Calculated properties

a 4-atom Ru cluster on α-cristobalite SiO2(101) with 2.4 OSiMe3 and 2.4 OH per nm², lowest form found, unreacted with the surface
functional: rev-vdW-DF2
remark: the same calculation in r2SCAN+rVV10 missed its lab check; may include a change of the surface itself; an atom lies within the surface; rests on an intact structure that is metastable against reacting with the surface; the flat form isn't level
energy gain per atom on clustering of isolated adatoms (positive if clustering is favourable): 2.57 eV
single-atom removal energy, referenced to an isolated adatom on the surface: 4.05 eV
fragmentation energy into adsorbed clusters of 2 and 2 atoms: 4.95 eV